Q: What does DFT (r2SCAN) give for the (001) surface of Ir4Ge5 (P-4c2) (outermost layer a half-occupied layer of IrGe2, subsurface Ir, from the bulk band edges)?
A: The EA is 4.46 eV.

Q: What does hybrid DFT (HSE06) give for the (100) surface of AgMgVO4 (Pnma) (ending in O over V, Ag and 3 O, from the bulk band edges)?
A: The valence band maximum below the vacuum level is 8.53 eV.

Task: estimate the r2SCAN with HSE06 band edges result for C on O's site in Sn2O(SO4) (P-421c) (site 8e at 0.17 0.19 0.65).
Answer: charge-state transition level (-/2-) referenced to the VBM 2.27 eV and charge-state transition level (-/2-) under the CBM 2.33 eV

Q: What does DFT (r2SCAN) give for a fluorine–phosphorus defect pair (F_i–P_Si) in α-quartz SiO2 (P3221) (remark: F_i can rearrange into a lower defect)?
A: The association energy for P_Si^+ + F_i^0 ⇌ (P_Si-F_i)^+ (isolated defects minus complex) is 0.08 eV.

Q: What does r2SCAN+rVV10 with HSE06 band edges give for an oxygen vacancy (V_O) in GeO (Pca21) (growth conditions giving the lowest defect formation energy) (remark: further charges may be stable)?
A: The ΔHf (EF = E_VBM + Eg/2) is 1.42 eV.

Task: estimate the hybrid DFT (HSE06) result for the (10-11) surface of Ag3AuS2 (R32) (outermost layer Ag, subsurface S, from the bulk band edges).
Answer: EA 4.13 eV

Q: What does DFT (r2SCAN) give for the (100) surface of Si3C (P-4m2) (outermost layer a half-occupied layer of SiC, subsurface 2 Si)?
A: The electron work function is 4.92 eV.

Q: What does hybrid DFT (HSE06) give for the (20-3) surface of Bi2InS4Cl (C2/m) (outermost layer S, subsurface a half-occupied layer of Cl, S and Bi, from the bulk band edges)?
A: The EA is 4.95 eV.